Simulation summary

Au diffusion along the Rh(111)/O-terminated α-quartz SiO2(0001) coincidence interface (surface cell ratio 13:4, misorientation 13.9°, ε1 = -1.5% and ε2 = -1.5% in SiO2) was studied in RPBE (remark: the same calculation in r2SCAN missed its lab check; an idealized interface), where its energy of the substitutional Au above the most stable state of Au there equals 0.00 eV, its energy of the pair of substitutional Au and a vacancy on Rh sites above the most stable state of Au there equals 0.07 eV and its energy of the Au interstitial or interstitialcy above the most stable state of Au there equals 1.38 eV.